Simulation summary

trigonal SnGe11 (P31m), V_Ge^× (site 3 of 5), supercell of 36 atoms, under germanium-rich conditions by LDA (remark: doubtful: it includes the strain energy of another functional's geometry) => energy of formation 2.05 eV
rhombohedral GaIn6PAs6 (R3m), Ga_As^× (site 1 of 6), vs. pure elements, 42 atoms/cell by PBEsol => energy of formation 1.78 eV
rhombohedral SnHfMg2O6 (R3), Hf_Sn^×, vs. pure elements, 40 atoms/cell by r²SCAN => energy of formation -5.66 eV
tetragonal Pt4IrMg5 (P4/mmm), Mg_Pt^× (next to 8 Mg and 6 Pt), vs. pure elements, 40 atoms/cell by HSE06 (remark: doubtful: it includes the strain energy of another functional's geometry) => energy of formation 1.85 eV